Computed values

Calculations on the (10-10) surface of Mg3TiRh4 (R-3m) (3.8 Å film) with LDA yield a theoretical energy gap of 0.00 eV.
With vdW-DF3-opt1, we obtain for Ti2InN (titanium indium nitride) (R3m, #160) a theoretical energy gap of 0.00 eV. Experimentally, Ti2InN (Cr2AlC type, P63/mmc) has a band gap of 0 eV (a metal, no gap).